Q: What does PBEsol give for CaCuSi3 (I4mm)?
A: The frequency of the lowest Γ-point optical mode (negative values denote imaginary frequencies) is 129.2 1/cm, the 300 K lattice-scattering resistivity in the basal plane is 9.664 μΩ-cm, the c-axis electron-phonon resistivity at room temperature is 39.86 μΩ-cm, the e-ph coupling constant is 0.357 and the electron mean free path at room temperature is 13.79 nm.

Q: What does PET-OMat-S (machine-learned potential) give for Al5N2P2As (R3m) (under uniaxial strain of -3% in the [1-100] direction, other dimensions fixed)?
A: The frequency of the lowest Γ-point optical mode (negative values denote imaginary frequencies) is 44.38 1/cm.

Q: What does r2SCAN give for Cs2NaRhCl6 (Fm-3m)?
A: The frequency of the lowest Γ-point optical mode (negative values denote imaginary frequencies) is 54.15 1/cm, the mean clamped-ion dielectric constant is 3.161, the mean long-wavelength refractive index is 1.778 and the birefringence (n_e − n_o) is 0.000.

Task: estimate the PET-OMat-S (machine-learned potential) result for AgAl7 (Fm-3m).
Answer: frequency of the lowest Γ-point optical mode (negative values denote imaginary frequencies) 74.09 1/cm

Task: estimate the r2SCAN result for BiSbV2O8 (P2) (+4.5% biaxial strain in the (100) plane).
Answer: frequency of the lowest Γ-point optical mode (negative values denote imaginary frequencies) -73.08 1/cm, mean clamped-ion dielectric constant 4.022 and mean long-wavelength refractive index 2.006

Q: What does PBEsol give for RuIrNi2Si8 (P4/mmm)?
A: The frequency of the lowest Γ-point optical mode (negative values denote imaginary frequencies) is 108.9 1/cm, the 300 K lattice-scattering resistivity in the basal plane is 22.20 μΩ-cm, the c-axis electron-phonon resistivity at room temperature is 30.50 μΩ-cm, the e-ph coupling constant is 0.579 and the electron mean free path at room temperature is 6.938 nm.

Q: What does PBEsol give for γ-TaNO (-0.8% (001) biaxial strain)?
A: The frequency of the lowest Γ-point optical mode (negative values denote imaginary frequencies) is 74.59 1/cm, the mean clamped-ion dielectric constant is 7.452 and the mean long-wavelength refractive index is 2.730.

Q: What does PBEsol give for VCu (P4/mmm)?
A: The frequency of the lowest Γ-point optical mode (negative values denote imaginary frequencies) is 197.2 1/cm.